Computed values

crystal	space group	method	V/N [Å³ per atom]
ordered MoS1.5Se0.5	C2/m	r²SCAN+D3(BJ)	18.6